First-principles data

Calculations on tetragonal Ta2MoAlN2 (P4/nmm, tetragonal) with HSE06 yield a near-Fermi-level density of states (DOS, window half-width ≈ 0.4 eV) of 0.234 states/eV per atom.

With r²SCAN, we obtain for monoclinic Li2ZnSiS2Te2 (C2, monoclinic) a bulk modulus B of 40 GPa.

With HSE06, we obtain for hexagonal BaPt2In (P6_3/mmc, hexagonal) (remark: doubtful) a near-Fermi-level density of states (DOS, window half-width ≈ 0.2 eV) of 0.351 states/eV per atom.

Calculations on a (110)-oriented slab of Fe4Ir (~9 Å slab cut parallel to {310} of the cubic parent structure, with Mn occupying the outermost Fe sites) with PBEsol yield an average distance from each atom to its closest neighbor of 2.468 angstrom, an out-of-plane distance between the outermost atoms of 8.388 angstrom and a minimum distance d_min from a substitution site to any atom in the rest of the slab of 2.516 angstrom.

Calculations on kesterite-type Cu2ZnSnSe4 with GAM yield a calculated width of the largest electronic gap close to EF of 0.532 eV. When it is measured, the band gap is 1.0 eV (tetragonal).

With r²SCAN, we obtain for a platinum dopant on a sodium site (site 1 of 2) in monoclinic Na2Li2NpO5 (Cm, monoclinic) (1 out of 8) (remark: doubtful: the cells may be in different spin or electronic states, so their differences needn't come from the stated change) a largest local magnetic moment (spin contribution) of 1.353 μ_B.

With r²SCAN, we obtain for a neutral Ag-on-Zr antisite (14-fold site) in Zr4PtAg (P4/mmm) (24-atom cell, from the pure elements) a formation energy of 1.04 eV.

With r²SCAN, we obtain for neutral hydrogen at an interstitial site in orthorhombic BaSrAl4O8 (Imm2, orthorhombic) (simulation box of 28 atoms) (remark: doubtful: this method may have relaxed the cell to another structure than the given one) a calculated width of the largest electronic gap close to EF of 2.522 eV and a calculated E_gap (HOMO-LUMO) of 2.522 eV.

With PET-MAD-S 1.6 (machine-learned potential), we obtain for an antimony dopant on an indium site in α-CuInSe2 (1 out of 8) a substitution energy E_sub of 2.11 eV.

Calculations on the (001) tetragonal FeCu8 surface (I4/mmm, tetragonal) (slab thickness = 7.1 Å) with MACE-MPA-0 (machine-learned potential) (remark: not the ground state) yield a γ_surf of 1.43 J m-2.

Calculations on a zirconium dopant on a tantalum site (6-fold site) in rhombohedral Ta3C2 (R-3m, rhombohedral) (1 out of 21) with r2SCAN-L yield a near-Fermi-level density of states (DOS, window half-width ≈ 0.4 eV) of 0.319 states/eV per atom.

With LDA, we obtain for monoclinic Hg2MgBe2Se3Te2 (Cm, monoclinic) (remark: doubtful: it includes the strain energy of another functional's geometry) an E_form of -0.44 eV/atom.

With vdW-DF-C09, we obtain for the (100) orthorhombic LiCaBi surface (Pnma, orthorhombic) (slab thickness = 3.8 Å) a VBM depth below vacuum of 2.59 eV.

Calculations on a phosphorus dopant on a selenium site (next to 3 Cu and 1 Ti) in tetragonal TiCu6GeSe8 (I-4m2, tetragonal) (1 out of 16) with PET-OMAD-S (machine-learned potential) yield a substitution energy E_sub of 1.10 eV.

Calculations on neutral magnesium on the zinc site (15-fold site) in hexagonal MgCu6Zn6 (P6/mmm, hexagonal) (simulation box of 39 atoms) with HSE06 yield a near-Fermi-level density of states (DOS, window half-width ≈ 0.4 eV) of 0.228 states/eV per atom.

Calculations on the (110) surface of Ti2ZnAl (P4/mmm) (5.9 Å film) with HSE06 yield a near-Fermi-level density of states (DOS, window half-width ≈ 0.2 eV) of 0.491 states/eV per atom.

Calculations on CaPdAuGa2 (P4/nmm) with PET-OMat-S (machine-learned potential) yield a bulk modulus B of 72 GPa.

Calculations on rhombohedral Ga2ScAlO6 (R3, rhombohedral) with PBEsol yield an E_form of -2.64 eV/atom.

With v2-sregTM, we obtain for the (001) orthorhombic Sc2SbSe surface (Pmmn, orthorhombic) (slab thickness = 13.8 Å) a work function φ of 4.53 eV.

With LDA, we obtain for a neutral hafnium vacancy defect (site 1 of 2) in monoclinic MgHf4S8 (C2/m, monoclinic) (26-atom supercell, referenced to the pure elements) (remark: doubtful: it includes the strain energy of another functional's geometry) a formation energy of 4.02 eV.

Calculations on tetragonal NbVMn2 (P4/mmm, tetragonal) with r²SCAN yield an average volume per atom of 12.9 Å³/atom.

Calculations on monoclinic SnWMoS6 (Cm, monoclinic) with rev-vdW-DF2 (remark: doubtful: the gap is so narrow that the bands may be inverted) yield an electron effective mass m* of 0.90 m₀.

With BLYP, we obtain for the (11-20) rhombohedral GeSi6C surface (R3m, rhombohedral) (slab thickness = 7.4 Å) a near-Fermi-level density of states (DOS, window half-width ≈ 0.2 eV) of 0.208 states/eV per atom.

Calculations on Hf2PtAu (P21/m) with r2SCAN+SOC (remark: doubtful: it includes the strain energy of another functional's geometry) yield an E_form of -0.91 eV/atom.